Compound, Case, Method, Remark, Result
the aqueous cleavage of the Ge-Ge bond of Ge(GeH3)2(OH)-GeH3 (a cluster model of germanium) by OH⁻, "3 further explicit waters, etchant at 1 mol/L, associative path", ωB97M-V/SMD//B3LYP-D4, this method missed its lab check; the change with temperature is unreliable; ωB97M-V's barriers for Ge and SiGe are far above those from measured etch rates, activation free energy at 80 °C (largest rise from the reactants or any earlier minimum) 95.2 kJ mol⁻¹; log10(k_Eyring/s⁻¹) per bond at 80 °C with 1 mol/L etchant -1.2
amorphous 2:2:1 indium-gallium-zinc oxide, "O atom (bonded to 4 In at 2.07 to 2.32 Å), defect-free, melt-quenched sample 4", HSE06 on r2SCAN geometries, such values missed their lab check; a learned potential made the glass, C_Q(¹⁷O) 3.27 MHz